1. C3Sr3Te (P-6m2): DFT-r2SCAN shortest C–C bond length 1.33 Å, closest Sr–C contact distance 2.55 Å, closest Sr–Te contact distance 3.30 Å
2. Cu2Rb2S4Sc (C2/m): DFT-r2SCAN closest Cu–S contact distance 2.31 Å, closest Sc–S contact distance 2.60 Å, closest Rb–S contact distance 3.32 Å